DFT results

[r2SCAN+SOC] HfTe (P-6m2), (11-20) facet, 7.4 Å thick film (remark: doubtful: the gap is so narrow that the bands may be crossed or inverted): theoretical smallest direct gap = 0.070 eV
[GGA-PBEsol] ScTi4In5 (P4/mmm), (101) facet, 11.9 Å thick film (remark: doubtful): density of states N(E) averaged over approximately EF ± 0.2 eV = 0.877 states/eV per atom, spin polarization near the Fermi level = 14.13 %, largest local magnetic moment (spin contribution) = 0.992 Bohr magnetons
[SevenNet-0 (machine-learned potential)] Cu2ZnGaTe4 (I-42m), Fe substituting for Zn, 1 in 4: ΔE_sub = 1.10 eV
[PET-OMat-S (machine-learned potential)] ordered InAs0.25Sb0.75 (C2/m): V/N = 27.5 Å³/atom
[r2SCAN-L] Hf3Pt2NiAl3 (P31m), Ni_Pt[0] center, 27-atom cell, μi = μi(pure element) (remark: doubtful: it includes the strain energy of another functional's geometry): E_f = 1.16 eV
[r²SCAN] Sr2Ag2In (C2/c): ΔEf = -0.40 eV atom⁻¹
[N12-SX] Cs2MgCl4 (I4/mmm), (100) facet, 7.6 Å thick film: theoretical smallest direct gap = 5.298 eV
[HSE] Cu2ZnGa2Se2S3 (Cm): E_onset (α = 10 μm⁻¹) = 2.848 eV, reflectivity at 589 nm = 23.63 %, refractive index at a wavelength of 589 nm = 2.882, k at 589 nm = 0.158, refractive index at a wavelength of 193 nm = 2.690, k at 193 nm = 1.523
[r2SCAN+SOC] Ga2Te5 (I4/m), Nb_Ga center, doped with 25% niobium: total spin magnetic moment of the cell = 1.994 Bohr magnetons, largest local magnetic moment (spin contribution) = 1.402 Bohr magnetons, largest orbital moment magnitude on any atom = 0.043 Bohr magnetons
[rev-vdW-DF2] Sc2BiSbTe6 (Cm), ultrathin sheet, 1L (remark: doubtful): CBM depth below vacuum = 4.53 eV
[HSE] Ir8Te3S9 (P1): theoretical band gap = 1.09 eV
[r²SCAN] FeNi2B2 (C2/m): density of states N(E) averaged over approximately EF ± 0.4 eV = 0.447 states/eV per atom, spin polarization near the Fermi level = -30.95 %, largest local magnetic moment (spin contribution) = 2.228 Bohr magnetons
[r2SCAN+D3(BJ)] VIn7Se8 (P-6m2), short dopant–dopant distance: theoretical widest gap in the density of states around EF = 0.313 eV, theoretical E_LUMO − E_HOMO = 0.222 eV
[HSE] FrZnAs (P-6m2), (11-20) surface, 10.6 Å film: theoretical smallest direct gap = 1.491 eV
[HSE] Zr3RuZn2 (P-3m1), Zn_Ru[0] center, 36-atom cell, μi = μi(pure element) (remark: doubtful: it includes the strain energy of another functional's geometry): E_f = 0.79 eV
[MS1] KLi2SbSe4 (I-42m), Bi_Se center, 1 out of 16 (remark: doubtful: it includes the strain energy of another functional's geometry): ΔE_sub = 1.93 eV